First-principles data

| Compound | Symmetry | System | Functional | Remark | Result |
|---|---|---|---|---|---|
| CrV(PO4)2F2 | P-1, no. 2 | at 600 K | r²SCAN+U | - | lattice thermal conductivity within one 100 nm grain (a) 4.5 W/(m K); lattice thermal conductivity within one 100 nm grain (b) 3.2 W/(m K); lattice thermal conductivity within one 100 nm grain (c) 4.6 W/(m K) |
| CrO(SeO4) | P-1, no. 2 | - | r2SCAN | - | highest phonon frequency 952 cm-1; highest longitudinal phonon frequency at gamma 935 cm-1; mean phonon frequency 415 cm-1; Debye temperature of the mean phonon frequency 796 K; widest phonon gap 94 cm-1; zero point energy 77.2 meV/atom |
| B19 NbPt | - | - | r2SCAN | - | rms displacement along one axis at 298 K (Nb) 0.061 Å; rms displacement along one axis at 298 K (Pt) 0.058 Å |
| ordered In0.25Al0.75P | P-43m, no. 215 | conduction electrons | HSE06 with spin–orbit coupling | - | Seebeck coefficient at 300 K (doping 1e+18 per cm³) -497 μV/K; Seebeck coefficient at 300 K (doping 1e+19 per cm³) -301 μV/K; Seebeck coefficient at 300 K (doping 1e+20 per cm³) -124 μV/K; Seebeck coefficient at 300 K (doping 1e+21 per cm³) -36 μV/K |
| SrY2Se3 | P-3m1 | - | r2SCAN | - | highest phonon energy 26 meV |
| Cu3VTeS3 | R3m, no. 160 | hole transport | r²SCAN with spin–orbit coupling | The undoped crystal's own electrons and holes change the coefficient by 10 μV/K or more up to 10¹⁸ per cm³ at 900 K, and the second set's often at heavier doping and lower temperature too. Those values hang on the gap, and on giving electrons and holes the same relaxation time. r2SCAN usually makes a gap too narrow. HSE06 gives these bands a gap of 1.56 eV | Seebeck coefficient at 900 K (doping 1e+18 per cm³) 457 μV/K; Seebeck coefficient at 900 K (doping 1e+19 per cm³) 459 μV/K; Seebeck coefficient at 900 K (doping 1e+20 per cm³) 283 μV/K; Seebeck coefficient at 900 K (doping 1e+21 per cm³) 136 μV/K |
| RbErO2 | R-3m, no. 166 | at 300 K | r2SCAN | - | cubic forces at classical thermal displacements percent of harmonic 18; four phonon percent of heat carrying phonons scattering 13; tunnelling percent of conductivity 2 |
| kesterite Cu2ZnSnSe4 | I-4 | electrons | r²SCAN with spin–orbit coupling | The undoped crystal's own electrons and holes change the coefficient by 10 μV/K or more up to 10¹⁸ per cm³ at 300 K, up to 10¹⁹ at 600 K and up to 10¹⁹ at 900 K, and the second set's often at heavier doping and lower temperature too. Those values hang on the gap, and on giving electrons and holes the same relaxation time. r2SCAN usually makes a gap too narrow. HSE06 gives these bands a gap of 0.75 eV | Seebeck coefficient at 900 K (doping 1e+18 per cm³) -79 μV/K; Seebeck coefficient at 900 K (doping 1e+19 per cm³) -114 μV/K; Seebeck coefficient at 900 K (doping 1e+20 per cm³) -148 μV/K |
| Er2Zn(SO4)2(TeO3)2 | P-1, no. 2 | - | r2SCAN | without LO-TO splitting | highest zone-center phonon frequency 1164 cm⁻¹ |
| SrWON2 | Pca21 | - | r2SCAN | - | powder d 26.0 pm/V; largest d with pump and harmonic polarised alike 33.8 pm/V; Miller ratio 0.089 pm/V |
| CsVI3 | P63/mmc, no. 194 | - | r²SCAN+U+rVV10 | - | formation energy -1.2 eV per atom |
| HoNiBi | F-43m, no. 216 | - | r2SCAN | - | rms displacement along one axis at 298 K (Ho) 0.074 Å; rms displacement along one axis at 298 K (Ni) 0.084 Å; rms displacement along one axis at 298 K (Bi) 0.072 Å |
| LiCdBO3 | P-1 | - | r2SCAN | - | electron Frohlich coupling 2.01; electron polaron binding 130 meV; electron polaron mass 0.71 m_e; mean longitudinal polar phonon 63 meV |
| silver pyrosulfate (Ag2S2O7) | P-1, no. 2 | - | r2SCAN | - | static dielectric constant 8 |
| AgBiIn4S8 | R3m, no. 160 | at 300 K | r2SCAN | - | lattice thermal conductivity 1.7 W/(m K); isotopically pure lattice thermal conductivity 1.7 W/(m K); lattice thermal conductivity in 100 nm grains 1.1 W/(m K); lattice thermal diffusivity 1.0 mm²/s; isochoric heat capacity 1.61 MJ/(m³ K); heat capacity weighted anharmonic linewidth percent of frequency 3.9 |
| YBiFe2O6 | R3, no. 146 | - | r²SCAN+U and HSE06 | - | highest polar longitudinal frequency 664 cm-1 |
| Ag2HgGeS4 | I-42m | - | r2SCAN | - | strongest infrared line 349 cm-1; strongest infrared line's intensity 960 km/mol; total infrared intensity 2283 km/mol; highest polar longitudinal frequency 385 cm-1 |
| RhSbS | P213, no. 198 | at 300 K | r2SCAN | - | frequency below which heat is carried (50%) 63 cm-1; frequency below which heat is carried (90%) 122 cm-1 |
| CaZnVF6 | P-31c, no. 163 | - | HSE06 | - | electronic permittivity 2.18; refractive index 1.48; birefringence 0.031; reflectance below the gap 0.037; electronic polarisability 8.03 Å³ per formula unit |
| calcium selenogallate (CaGa2Se4) | Cccm, no. 66 | - | r²SCAN and r²SCAN+rVV10 | - | static dielectric constant 12 |
| lithium monophosphide (LiP) | P21/c, no. 14 | at 300 K | r2SCAN | - | median free path (heat carriers) 12 nm; median speed (heat carriers) 3.4 km/s; median lifetime (heat carriers) 3.1 ps |
| AsSeS | P21, no. 4 | hole transport | r²SCAN with spin–orbit coupling | The undoped crystal's own electrons and holes change the coefficient by 10 μV/K or more up to 10¹⁸ per cm³ at 900 K, and the second set's often at heavier doping and lower temperature too. Those values hang on the gap, and on giving electrons and holes the same relaxation time. r2SCAN usually makes a gap too narrow. HSE06 gives these bands a gap of 1.90 eV | Seebeck coefficient at 300 K (doping 1e+18 per cm³) 536 μV/K; Seebeck coefficient at 300 K (doping 1e+19 per cm³) 342 μV/K; Seebeck coefficient at 300 K (doping 1e+20 per cm³) 178 μV/K; Seebeck coefficient at 300 K (doping 1e+21 per cm³) 60 μV/K |
| CaLa4Te5 | I4/mmm | - | PBEsol with spin–orbit coupling | - | resistivity at 300 K 31 μΩ cm |
| Sc2GeBr2 | R-3m | at 600 K | r²SCAN+rVV10 | - | frequency below which heat is carried in 100 nm grains (50%) 67 cm-1; frequency below which heat is carried in 100 nm grains (90%) 144 cm-1 |